[DFT (LDA)] SrMgAu₂In₂ [P3̄m1, no. 164]: volume per atom = 22.9 Å^3/atom
[SevenNet-0 (machine-learned potential)] Li₂TaNb₅O₁₆ [P1, no. 1]: volume per atom = 12.1 Å^3/atom
[r²SCAN+D3(BJ)] vanadium(V) sulfide (V₂S₅) [P2₁/m, no. 11], under biaxial strain of +0.5% in the (001) plane: volume per atom = 20.2 Å^3/atom
[DFT-PBEsol] CaGa2P2O7 [R32]: volume per atom = 14.7 Å^3/atom